Computed values

Calculations on 1:2 ordered perovskite Ba₃MgTa₂O₉ with vdW-DF-cx yield a computed band gap of 3.37 eV.